First-principles data

orthorhombic Sr<sub>2</sub>Si, temperature: 900, bands: hse06; Boltzmann transport with scattering in proportion to the density of states (r²SCAN's bands fitted to HSE06's, with spin-orbit coupling); undoped Seebeck coefficient at 900 K (scattering rate proportional to the DOS): -461 μV/K